Calculated properties

[DD-PBE0 on HSE06 geometries] diamond cubic Si [Fd-3m], interstitial Zr, charge 0, spin 1, about C3v symmetry, nucleus: Si with 4 Si at 2.31 to 2.49 Å and 1 Zr at 2.48 Å, 2.48 Å from the atom with the most spin (remark: the ground state is unsure; not fully relaxed): net spin on the atom (in its Voronoi cell) = 0.038 electrons
[PBEsol on HSE06 geometries] β-Si3N4, Va_Si–Va_N complex, charge +1, spin 1, on the N site with 3 Si at a mean 1.73 Å, about C1 symmetry, nucleus: Si with 4 N at 1.69 to 1.74 Å, 1.69 Å from the atom with the most spin: net spin on the atom (in its Voronoi cell) = 0.013 electrons